Calculated properties

Pt2PbSb in P-6m2 / r2SCAN meta-GGA / heat of formation -0.37 eV/atom